amorphous phase of InGaZnO4 (3 K/ps quench), O atom (neighbours Ga at 1.81 Å (which has 4 O), Zn at 1.95 Å (4 O), In at 2.19 Å (6 O); H at 2.20 Å; 2.2 Å from the defect) at interstitial H (charge 0; as H on metal; nearest metals Zn at 1.7 Å, Ga at 2.1 Å, Zn at 2.8 Å, Ga at 3.2 Å and In at 3.4 Å)
functional: LAK on r2SCAN geometries
remark: a learned potential made the glass; this form is never the stable one in HSE06
net s spin on the atom (in its PAW sphere): 0.005 electrons
net p spin on the atom (in its PAW sphere): 0.095 electrons